DFT results

decomposition of surface-bound SiCl2CH3 to surface-bound SiClCH3 and chlorine adatom on Co(0001); harmonic transition-state theory on RPBE//rev-vdW-DF2; log10(kf/s⁻¹) at 200 °C 11.5; log10(kf/s⁻¹) at 300 °C 11.6; log10(kf/s⁻¹) at 400 °C 11.7; log10(k_rev/s⁻¹) at 300 °C, per site at unit coverages 7.8
SiHCl3* → SiHCl2* + Cl* on Co/Si-terminated CoSi2(110); harmonic transition-state theory on rev-vdW-DF2 (remark: this method missed its lab check on barriers; it probably has a faster way to split); log10(kf/s⁻¹) at 200 °C 8.5; log10(kf/s⁻¹) at 300 °C 9.1; log10(kf/s⁻¹) at 400 °C 9.5; log10(k_rev/s⁻¹) at 300 °C, per site at unit coverages 1.8; log10 of the fraction of gas-phase collisions with the surface that lead to reaction at 300 °C -3.6
reaction Ru(Me-amd)* → Ru(CH3NC(CH2)NCH3)* + H* on Ru(10-11), Me-amd: N,N'-dimethylacetamidinate; harmonic transition-state theory on rev-vdW-DF2 (remark: this method missed its lab check on barriers); log10(kf/s⁻¹) at 200 °C 10.3; log10(kf/s⁻¹) at 300 °C 10.8; log10(kf/s⁻¹) at 400 °C 11.1; log10(k_rev/s⁻¹) at 300 °C, per site at unit coverages 6.7
the reaction CHC* → CH* + C* on Rh(111); harmonic transition-state theory on r²SCAN+rVV10//rev-vdW-DF2 (remark: the same calculation in rev-vdW-DF2 missed its lab check on barriers; the slab's lower magnetic state isn't used); log10(kf/s⁻¹) at 200 °C 3.9; log10(kf/s⁻¹) at 300 °C 5.4; log10(kf/s⁻¹) at 400 °C 6.5; log10(k_rev/s⁻¹) at 300 °C, per site at unit coverages 0.5
reaction CH3N(C)CH2CHCH2* + O* → CH3N(C)CH2CCH2* + OH* on the Ni(111) surface; harmonic transition-state theory on r²SCAN+rVV10//rev-vdW-DF2 (remark: the same calculation in rev-vdW-DF2 missed its lab check on barriers); log₁₀(k1/s⁻¹), forward step, per site with θ = 1 for each adsorbed reactant, T = 200 °C 1.5; log₁₀(k1/s⁻¹), forward step, per site with θ = 1 for each adsorbed reactant, T = 300 °C 3.6; log₁₀(k1/s⁻¹), forward step, per site with θ = 1 for each adsorbed reactant, T = 400 °C 5.0; log10(k_rev/s⁻¹) at 300 °C, per site at unit coverages 3.9
reaction SiH3SiH2SiH2* → SiH3SiH2* + SiH2* on Si/Ti-terminated C54-TiSi2(131) (axes a < b < c); harmonic transition-state theory on optB88-vdW//rev-vdW-DF2 (remark: the same calculation in rev-vdW-DF2 missed its lab check on barriers; a bond is so stretched that an adsorbate may be little more than its pieces; the barrier may be too low, as DFT didn't follow the whole path); log10(kf/s⁻¹) at 200 °C 6.8; log10(kf/s⁻¹) at 300 °C 8.0; log10(kf/s⁻¹) at 400 °C 8.8
splitting of chemisorbed CH2C(CH2)N into adsorbed CH2C(CH)N and a hydrogen adatom on Si-terminated TaSi2(10-12); harmonic transition-state theory on rev-vdW-DF2 (remark: this method missed its lab check on barriers; the surface itself rearranges); log10(kf/s⁻¹) at 200 °C 5.1; log10(kf/s⁻¹) at 300 °C 6.5; log10(kf/s⁻¹) at 400 °C 7.5; log10(k_rev/s⁻¹) at 300 °C, per site at unit coverages 6.3
the reaction O2* → 2 O* on N/Ti-terminated TiN(100); harmonic transition-state theory on rev-vdW-DF2 (remark: this method missed its lab check on barriers; no saddle was found on the path); log10(kf/s⁻¹) at 200 °C 13.0; log10(kf/s⁻¹) at 300 °C 13.1; log10(kf/s⁻¹) at 400 °C 13.1; log10(k_rev/s⁻¹) at 300 °C, per site at unit coverages -14.3; log10 of the fraction of gas-phase collisions with the surface that lead to reaction at 300 °C 0.0
surface reaction MoO2Cl2* + SiH3* ⟶ MoO2Cl* + SiH3Cl* on the Si-terminated Mo3Si(110) slab; harmonic transition-state theory on r²SCAN+rVV10//rev-vdW-DF2 (remark: the same calculation in rev-vdW-DF2 missed its lab check on barriers); log₁₀(k1/s⁻¹), forward step, per site with θ = 1 for each adsorbed reactant, T = 200 °C 2.5; log₁₀(k1/s⁻¹), forward step, per site with θ = 1 for each adsorbed reactant, T = 300 °C 4.3; log₁₀(k1/s⁻¹), forward step, per site with θ = 1 for each adsorbed reactant, T = 400 °C 5.6; log10(k_rev/s⁻¹) at 300 °C, per site at unit coverages 2.1
CH2NH* → CHNH* + H* on Ru/Si-terminated RuSi(110) with the CsCl structure; harmonic transition-state theory on RPBE//rev-vdW-DF2; log10(kf/s⁻¹) at 200 °C 6.5; log10(kf/s⁻¹) at 300 °C 7.7; log10(kf/s⁻¹) at 400 °C 8.5; log10(k_rev/s⁻¹) at 300 °C, per site at unit coverages 6.6; log10 of the fraction of gas-phase collisions with the surface that lead to reaction at 300 °C -7.6
cyclo[CH(CH2CH3)CH2CH2CH2CH2]* + * → cyclo[C(CH2CH3)CH2CH2CH2CH2]* + H* over Mo(110); harmonic transition-state theory on r²SCAN+rVV10//rev-vdW-DF2 (remark: the same calculation in rev-vdW-DF2 missed its lab check on barriers); log10(kf/s⁻¹) at 200 °C 5.4; log10(kf/s⁻¹) at 300 °C 6.5; log10(kf/s⁻¹) at 400 °C 7.3; log10(k_rev/s⁻¹) at 300 °C, per site at unit coverages 2.9; log10 of the fraction of gas-phase collisions with the surface that lead to reaction at 300 °C -2.3
TaNBr2(ads) → TaNBr(ads) + Br(ads) on ε-TaN(10-11) (N termination); harmonic transition-state theory on r²SCAN+rVV10//rev-vdW-DF2 (remark: the same calculation in rev-vdW-DF2 missed its lab check on barriers); log10(kf/s⁻¹) at 200 °C 8.8; log10(kf/s⁻¹) at 300 °C 9.4; log10(kf/s⁻¹) at 400 °C 9.8; log10(k_rev/s⁻¹) at 300 °C, per site at unit coverages 8.3
the reaction AlI* → Al* + I* on Al/Sc-terminated Al3Sc(111); harmonic transition-state theory on rev-vdW-DF2 (remark: this method missed its lab check on barriers); log10(kf/s⁻¹) at 200 °C 12.3; log10(kf/s⁻¹) at 300 °C 12.3; log10(kf/s⁻¹) at 400 °C 12.3; log10(k_rev/s⁻¹) at 300 °C, per site at unit coverages 9.9; log10 of the fraction of gas-phase collisions with the surface that lead to reaction at 300 °C 0.0
reaction Ir(CH2CHCHCH2)* + O* → Ir(CH2CHCCH2)* + OH* on the Ir(111) surface; harmonic transition-state theory on r²SCAN+rVV10//rev-vdW-DF2 (remark: the same calculation in rev-vdW-DF2 missed its lab check on barriers); log₁₀(k1/s⁻¹), forward step, per site with θ = 1 for each adsorbed reactant, T = 200 °C -4.6; log₁₀(k1/s⁻¹), forward step, per site with θ = 1 for each adsorbed reactant, T = 300 °C -1.6; log₁₀(k1/s⁻¹), forward step, per site with θ = 1 for each adsorbed reactant, T = 400 °C 0.5; log10(k_rev/s⁻¹) at 300 °C, per site at unit coverages 2.0
reaction Ti(N(CH3)2)(Cp)* → Ti(Cp)* + N(CH3)2* on Al-terminated γ-TiAl(110); harmonic transition-state theory on optB88-vdW//rev-vdW-DF2 (remark: the same calculation in rev-vdW-DF2 missed its lab check on barriers); log10(kf/s⁻¹) at 200 °C 3.2; log10(kf/s⁻¹) at 300 °C 5.0; log10(kf/s⁻¹) at 400 °C 6.3; log10(k_rev/s⁻¹) at 300 °C, per site at unit coverages 5.3
reaction cyclo[CH(SiH2)CHCHCHCH]* → cyclo[CH(SiH)CHCHCHCH]* + H* on Si-terminated TiSi(210) (axes b < c < a); harmonic transition-state theory on optB88-vdW//rev-vdW-DF2 (remark: the same calculation in rev-vdW-DF2 missed its lab check on barriers); log10(kf/s⁻¹) at 200 °C 10.4; log10(kf/s⁻¹) at 300 °C 11.0; log10(kf/s⁻¹) at 400 °C 11.4; log10(k_rev/s⁻¹) at 300 °C, per site at unit coverages 11.2